| Formula | Space group | System | Method | Result |
|---|---|---|---|---|
| Ir4Ca3Ge4 | I-43m | - | DFT-r2SCAN | energy of formation -0.8 eV per atom |
| InNa3O3 | P-1 | temperature: 300 | DFT-PBEsol | lattice thermal conductivity in its best direction at 300 K by the Boltzmann equation in PBEsol 2.93 W/(m K); mean lattice thermal conductivity with one isotope of each element at 300 K by the Boltzmann equation in PBEsol 2.29 W/(m K); share of the heat-carrying phonons' scattering that is by four-phonon collisions at 300 K by the Boltzmann equation in PBEsol 13.2 %; free path beyond which half of the heat is carried at 300 K by the Boltzmann equation in PBEsol 22.2 nm; lattice thermal conductivity along a at 300 K by the Boltzmann equation in PBEsol 1.92 W/(m K); lattice thermal conductivity along b at 300 K by the Boltzmann equation in PBEsol 2.79 W/(m K) |